ωB97X-D3(BJ) predicts that the abstraction reaction PtCl2(CO)2 + CH3 → PtCl(CO)2 + CH3Cl in the gas phase has a Pt Hirshfeld charge (first product) of 0.23 e, a r(C–Cl) for the bond formed in the second product of 1.77 Å, a C–Cl Mayer bond order in the second product (new bond) of 0.97 and a Hirshfeld charge of the carbon atom in the second product of -0.08 e.